1. amorphous InGaZnO4 of low density (5.24 g/cm³), Zn atom (bonded to 4 O; 3.96 Å from the defect) at an O vacancy holding two H (charge 0; as two H on metals; the missing O was bonded to 2 Ga and 1 Zn; nearest metals Ga at 1.7 Å, Ga at 1.9 Å, Zn at 3.4 Å, In at 3.9 Å and Ga at 4.1 Å): DFT-r2SCAN (remark: not checked against measurements; a learned potential made the glass; with the core hole its sign may differ) initial-state contribution to the Zn 1s binding energy shift from the average over Zn atoms in the defect-free film -0.06 eV, initial-state ΔBE(Zn 1s) vs. the same atom without the defect 0.05 eV